We ran rev-vdW-DF2 on a (110) surface slab of cesium tungsten chloride Cs2WCl6 (about 7 Å thick, with Br for the outermost Cl) and found that its vacuum work function is 4.44 eV.
When an ultrathin sheet of tin platinum selenide SnPtSe4 [P2/m] (2 layers) is calculated with PBEsol, the ionization energy is 5.33 eV.
When the (0 1 0) surface of lanthanum tantalum oxide LaTaO4 [C2/c] (11.4 Å film) is calculated with MACE-MPA-0+D3(BJ) (machine-learned potential), the specific surface energy is 1.35 J/m^2.
We ran PBEsol on Sb(V) in VNb2CN2 [P-6m2] (1 in 4) and found that its substitution energy E_sub is 5.88 eV.
When Mo5B2Si (T2) is calculated with r2SCAN+rVV10, the electronic density of states near the Fermi level (within about 0.4 eV) is 0.580 states/eV per atom.
We ran WC on Ca3Ag3AsP2 [P-62m] (remark: doubtful: it includes the strain energy of another functional's geometry) and found that its ΔE_mix vs. P-62m CaAgP and P-62m CaAgAs is -1.044 meV atom⁻¹.
We ran SevenNet-l3i5 (machine-learned potential) on Tl(Bi)⁰ in thallium bismuth fluoride TlBiF4 [P21] (24-atom cell, from the pure elements) and found that its defect formation energy is 2.30 eV.
We ran RPBE on the (11-20) surface of titanium chromium carbide TiCrC2 [R-3m] (8.8 Å film) (remark: doubtful) and found that its electronic density of states near the Fermi level (within about 0.2 eV) is 0.444 states/eV per atom.